DFT results

Calculations on triclinic Na2AgZnF8 (No. 2) with DFT-HSE06 yield a theoretical band gap of 2.32 eV.
Calculations on monoclinic Sr3In7Ga4 (No. 12) with DFT-r2SCAN yield a theoretical band gap of 0.00 eV.
With DFT-r2SCAN, we obtain for orthorhombic ScNi2Al4 (No. 62) a theoretical band gap of 0.00 eV.
With DFT-HSE06, we obtain for MgCr4S8 (R-3m) a theoretical band gap of 0.00 eV.
With DFT-HSE06, we obtain for Tl2CaP4O12 (I-4) a theoretical band gap of 5.55 eV.
Calculations on rhombohedral Hf2ZrFe9 (No. 166) with DFT-r2SCAN yield a theoretical band gap of 0.00 eV.
With DFT-r2SCAN, we obtain for monoclinic Hf2Zr4In3C3 (No. 15) a theoretical band gap of 0.00 eV.
With r2SCAN+rVV10, we obtain for Hg3(BF4)2 (R-3m) a theoretical band gap of 0.00 eV.
With DFT-HSE06, we obtain for CsNaCeF6 (P-31c) a theoretical band gap of 5.48 eV.
Calculations on Tl2F3 (C2/m) with DFT-r2SCAN yield a theoretical band gap of 1.76 eV.
With DFT-HSE06, we obtain for YBr2F (P63/mmc) a theoretical band gap of 4.95 eV.
Experimentally, CaCu3Ti4O12 (Im-3) has a band gap of 1.27 eV (indirect). Calculations on A-site-ordered perovskite CaCu3Ti4O12 with DFT-HSE06 yield a theoretical band gap of 3.23 eV.
Calculations on Li2UZr2Se6 (C2/m) with DFT-HSE06 yield a theoretical band gap of 0.00 eV.
Calculations on orthorhombic ScPd2 (No. 62) with DFT-r2SCAN yield a theoretical band gap of 0.00 eV.
Calculations on monoclinic K2PbThTe4 (No. 10) with DFT-HSE06 yield a theoretical band gap of 1.76 eV.
Calculations on trigonal CeYGeCl2 (No. 156) with DFT-HSE06 yield a theoretical band gap of 0.54 eV.
Calculations on cubic ThIrBi (No. 216) with r2SCAN+rVV10 yield a theoretical band gap of 0.00 eV.
Calculations on orthorhombic ScRu6Al5 (No. 71) with DFT-r2SCAN yield a theoretical band gap of 0.00 eV.
With DFT-HSE06, we obtain for cubic Rb2NaScI6 (No. 225) a theoretical band gap of 3.35 eV.
With DFT-HSE06, we obtain for orthorhombic YClF2 (No. 63) a theoretical band gap of 6.54 eV.
When HgS (cinnabar (alpha), P3121) is measured, the band gap is 2.1 eV (direct). With r2SCAN+rVV10, we obtain for cubic HgS (No. 223) a theoretical band gap of 0.08 eV.
In experiments on LaTe (NaCl type, Fm-3m), the band gap is 0 eV (a metal, no gap). Calculations on LaTe (P63/mmc) with DFT-HSE06 yield a theoretical band gap of 0.00 eV.
With DFT-r2SCAN, we obtain for tetragonal Sr2ZnBiN (No. 123) a theoretical band gap of 0.00 eV.
With DFT-r2SCAN, we obtain for tetragonal Y2Ni4GeSb3 (No. 115) a theoretical band gap of 0.00 eV.